BaNi(SeO₃)₂ [C2/c]
functional: r2SCAN+U
electrons per atom (filled shells, O 2p): 5.0
band centre from the valence band top (filled shells, O 2p): -2.77 eV

Pb3HgO3 [R-3]
functional: r2SCAN+rVV10
electrons per atom (filled shells, O 2p): 4.9
band centre from the valence band top (filled shells, O 2p): -2.30 eV

BaLaZn4 [P6/mmm]
functional: r²SCAN
electrons per atom (filled shells, Ba 5p): 6.0
band centre from the Fermi level (filled shells, Ba 5p): -14.16 eV
electrons per atom (filled shells, La 5d): 3.4
band centre from the Fermi level (filled shells, La 5d): -1.88 eV
electrons per atom (filled shells, La 4f): 0.2
band centre from the Fermi level (filled shells, La 4f): -0.99 eV

ZrTi₂NiPd₃As₄ [Pm]
functional: r²SCAN
electrons per atom (filled shells, Pd 4d): 9.2
band centre from the Fermi level (filled shells, Pd 4d): -3.74 eV
electrons per atom (filled shells, As 4s): 1.6
band centre from the Fermi level (filled shells, As 4s): -12.11 eV
electrons per atom (filled shells, As 4p): 3.8
band centre from the Fermi level (filled shells, As 4p): -4.21 eV

Gd7Ti8O26 [P1]
functional: r2SCAN+U
electrons per atom (filled shells, Gd 5d): 1.1
band centre from the valence band top (filled shells, Gd 5d): -4.55 eV
electrons per atom (filled shells, Gd 4f): 7.1
band centre from the valence band top (filled shells, Gd 4f): -4.24 eV
electrons per atom (filled shells, Ti 3d): 1.9
band centre from the valence band top (filled shells, Ti 3d): -5.06 eV

intermetallic Ca₃Zn₄Ga₂ [C2/m]
functional: r²SCAN
electrons per atom (filled shells, Zn 3d): 10
band centre from the Fermi level (filled shells, Zn 3d): -7.29 eV
electrons per atom (filled shells, Ga 4s): 1.6
band centre from the Fermi level (filled shells, Ga 4s): -6.10 eV
electrons per atom (filled shells, Ga 4p): 3.6
band centre from the Fermi level (filled shells, Ga 4p): -1.77 eV

intermetallic SrCa₂Ag₂Al₇ [R3̄m]
functional: r²SCAN
electrons per atom (filled shells, Ag 4d): 9.8
band centre from the Fermi level (filled shells, Ag 4d): -5.66 eV
electrons per atom (filled shells, Al 3p): 2.6
band centre from the Fermi level (filled shells, Al 3p): -2.89 eV

Y6CSe2S3 [C2/m]
functional: r²SCAN
electrons per atom (filled shells, Y 4d): 2.1
electrons per atom (filled shells, C 2p): 3.4
band centre from the Fermi level (filled shells, C 2p): -2.51 eV
electrons per atom (filled shells, Se 4p): 4.6
band centre from the Fermi level (filled shells, Se 4p): -5.05 eV
electrons per atom (filled shells, S 3p): 4.7

intermetallic Hf₃Zr₃MnSn₂ [P6̄2m]
functional: r²SCAN
electrons per atom (filled shells, Hf 5d): 3.0
band centre from the Fermi level (filled shells, Hf 5d): -1.57 eV
electrons per atom (filled shells, Zr 4d): 3.1
band centre from the Fermi level (filled shells, Zr 4d): -1.60 eV
electrons per atom (filled shells, Mn 3d): 5.8
band centre from the Fermi level (filled shells, Mn 3d): -2.29 eV

Y₃Mg₃PtCuZn [P6̄]
functional: r²SCAN
electrons per atom (filled shells, Zn 3d): 9.9
band centre from the Fermi level (filled shells, Zn 3d): -7.19 eV

intermetallic Ba₂Zn₂Sn₃ [Cmcm]
functional: r²SCAN
electrons per atom (filled shells, Ba 5p): 6.0
band centre from the Fermi level (filled shells, Ba 5p): -13.85 eV
electrons per atom (filled shells, Zn 3d): 10
band centre from the Fermi level (filled shells, Zn 3d): -7.64 eV
electrons per atom (filled shells, Sn 5s): 1.6
band centre from the Fermi level (filled shells, Sn 5s): -7.36 eV

intermetallic V₂Ru₃Ir₃ [P6̄m2]
functional: r²SCAN
electrons per atom (filled shells, V 3d): 3.8
band centre from the Fermi level (filled shells, V 3d): -2.03 eV
electrons per atom (filled shells, Ru 4d): 7.2
band centre from the Fermi level (filled shells, Ru 4d): -2.83 eV
electrons per atom (filled shells, Ir 5d): 7.8
band centre from the Fermi level (filled shells, Ir 5d): -3.69 eV

La₄GaTe₂Se [P2/m]
functional: r2SCAN+rVV10
electrons per atom (filled shells, Se 4p): 4.5
band centre from the Fermi level (filled shells, Se 4p): -4.18 eV

CuAlSeS [I212121]
functional: r²SCAN
electrons per atom (filled shells, Cu 3d): 9.8
band centre from the valence band top (filled shells, Cu 3d): -1.55 eV
electrons per atom (filled shells, Al 3p): 1.6
electrons per atom (filled shells, Se 4p): 4.8
band centre from the valence band top (filled shells, Se 4p): -3.67 eV
electrons per atom (filled shells, S 3p): 4.8

Sr₂AgAuSb₂ (strontium silver gold antimonide) [P6̄m2]
functional: r2SCAN+rVV10
electrons per atom (filled shells, Ag 4d): 9.9
band centre from the Fermi level (filled shells, Ag 4d): -5.55 eV
electrons per atom (filled shells, Au 5d): 9.8
band centre from the Fermi level (filled shells, Au 5d): -5.27 eV
electrons per atom (filled shells, Sb 5s): 1.7
band centre from the Fermi level (filled shells, Sb 5s): -9.99 eV

TlUVO₆ (thallium uranium vanadium oxide) [C2]
functional: r²SCAN
electrons per atom (filled shells, U 5f): 2.6
band centre from the valence band top (filled shells, U 5f): -1.83 eV
electrons per atom (filled shells, V 3d): 2.9
band centre from the valence band top (filled shells, V 3d): -3.37 eV
electrons per atom (filled shells, O 2p): 4.6
band centre from the valence band top (filled shells, O 2p): -2.41 eV

InRh₃Te₅ (indium rhodium telluride) [P2/m]
functional: r²SCAN
electrons per atom (filled shells, In 5s): 1.4
band centre from the Fermi level (filled shells, In 5s): -5.22 eV
electrons per atom (filled shells, In 5p): 1.8
electrons per atom (filled shells, Rh 4d): 8.4
band centre from the Fermi level (filled shells, Rh 4d): -3.04 eV
electrons per atom (filled shells, Te 5s): 1.8

Co₂AlGe (cobalt aluminum germanide) [P4/mmm]
functional: r²SCAN
electrons per atom (filled shells, Ge 4p): 2.9
band centre from the Fermi level (filled shells, Ge 4p): -5.26 eV

intermetallic SmMgGa [P6̄2m]
functional: r²SCAN
electrons per atom (filled shells, Sm 5d): 2.2
band centre from the Fermi level (filled shells, Sm 5d): -1.83 eV
electrons per atom (filled shells, Ga 4s): 1.3
band centre from the Fermi level (filled shells, Ga 4s): -6.37 eV
electrons per atom (filled shells, Ga 4p): 3.0
band centre from the Fermi level (filled shells, Ga 4p): -1.80 eV

intermetallic ZrIr₆Ga₅ [Cmmm]
functional: r²SCAN
electrons per atom (filled shells, Ga 4p): 2.2
band centre from the Fermi level (filled shells, Ga 4p): -4.94 eV

Rb2AgMnS4 [Fddd]
functional: r2SCAN+rVV10
electrons per atom (filled shells, S 3p): 4.8
band centre from the valence band top (filled shells, S 3p): -2.63 eV

EuGdAuTe₃ (europium gadolinium gold telluride) [P2₁/m]
functional: r2SCAN+rVV10
electrons per atom (filled shells, Eu 5d): 1.5
electrons per atom (filled shells, Eu 4f): 6.9
band centre from the Fermi level (filled shells, Eu 4f): -0.16 eV
electrons per atom (filled shells, Gd 5d): 2.0
electrons per atom (filled shells, Gd 4f): 7.1
band centre from the Fermi level (filled shells, Gd 4f): -6.09 eV

Sc₂CHF [P3m1]
functional: r²SCAN
electrons per atom (filled shells, F 2p): 5.6
band centre from the valence band top (filled shells, F 2p): -6.96 eV

Y₃C₂ (yttrium carbide) [R3̄c]
functional: r²SCAN
electrons per atom (filled shells, Y 4d): 1.9
electrons per atom (filled shells, C 2p): 3.4
band centre from the Fermi level (filled shells, C 2p): -1.89 eV